Computed values

rhombohedral BiFeO3 (R3c), Ag substituting for Fe, 1 in 8 by DFT-r2SCAN (remark: doubtful) → theoretical largest energy gap near the Fermi level 0.552 eV
Nb6SnWS16 (Pm) by PET-OMAD-S (machine-learned potential) (remark: doubtful: it includes the strain energy of another functional's geometry) → energy of mixing ΔE_mix (reference states: Nb3WS8 and Nb3SnS8, both in space group R3m) 42.23 meV atom⁻¹
Zr2Nb2Pd (No. 139), (101) face, 13.1 Å thick film by BEEF-vdW → work function 3.44 eV
In3Sb2 (No. 164), (10-10) face, 17.0 Å thick film by DFT (LDA) → work function 4.35 eV
TaSnSe2 (No. 187), Sb atom occupying a Sn lattice site, substitution level 1/9 by OFR2 → average DOS within approximately ±0.4 eV of the Fermi level 0.380 states/eV per atom
tetragonal GeP (I4mm), (110) surface, 7.5 Å film by HISS → average DOS within approximately ±0.2 eV of the Fermi level 0.298 states/eV per atom
CaHSBr (No. 186), (11-20) face, 6.5 Å thick film by PET-OMAD-S (machine-learned potential) → specific surface energy 0.35 J/m^2
L10 PtMn, Ta atom occupying a Mn lattice site, substitution level 1/16 by AM05 (remark: doubtful: the run may have ended in a false, metastable or unconverged electronic or spin state) → average DOS within approximately ±0.4 eV of the Fermi level 0.596 states/eV per atom
Ag2GeSSe2 (No. 36), (100) face, 18.2 Å thick film by DFT-PBEsol → EA 4.81 eV
SrAu2ZnGa (No. 119), (100) face, 8.6 Å thick film by DFT-HSE06 → work function 3.50 eV
Sr2ZnNBi (No. 11), (010) face, 4.2 Å thick film by vdW-DF-cx → theoretical lowest direct band-gap energy E_dir 0.451 eV
ordered Sn0.375Ge0.625Se (No. 8) by DFT (LDA) → harmonic average of the effective mass of holes over crystal directions 0.437 m_0
Ir3Se2Te4 (C2/m), (110) surface, 15.4 Å film by DFT-PBEsol → work function 5.01 eV
Y3Te2Se (I4/mmm), (110) surface, 8.9 Å film by DFT-HSE06 → theoretical E_gap 0.00 eV
La8CuSn2 (No. 2), (010) face, 6.4 Å thick film by DFT-PBEsol → theoretical E_gap 0.00 eV
Mg4NiCu2 (No. 166) by HISS → average DOS within approximately ±0.2 eV of the Fermi level 0.337 states/eV per atom
Mo2Ru5 (No. 166), (10-11) face, 9.3 Å thick film by DFT-r2SCAN → average DOS within approximately ±0.2 eV of the Fermi level 1.218 states/eV per atom
Co2HfSi2 (No. 139), Ir atom occupying a Co lattice site, substitution level 1/10 by DFT-HSE06 → average DOS within approximately ±0.4 eV of the Fermi level 0.287 states/eV per atom
NbPt5Pd2 (No. 139), Mo atom occupying a Nb lattice site, substitution level 1/5 by r²SCAN-L → ΔE_sub 1.87 eV
MoReS4 (No. 6), 2D slab, 1-layer by r²SCAN+D3(BJ)-ATM → formation energy -0.72 eV atom⁻¹
Sn4Ge10SiC (No. 1) by rev-vdW-DF2 → theoretical E_gap 0.00 eV
CuBC4N4 (No. 215), Cl atom occupying a Cu lattice site, substitution level 1/4 by BLYP → theoretical largest energy gap near the Fermi level 2.294 eV, theoretical HOMO-LUMO gap 2.294 eV
Mn2As2O7 (C2/m), (110) surface, 15.7 Å film by DFT-PBEsol (remark: not the ground state) → net magnetic moment μ 0.91 Bohr magnetons per atom
β-MoSi2 (No. 180), Sn atom occupying a Si lattice site, substitution level 1/18 by DFT-r2SCAN → ΔE_sub 2.12 eV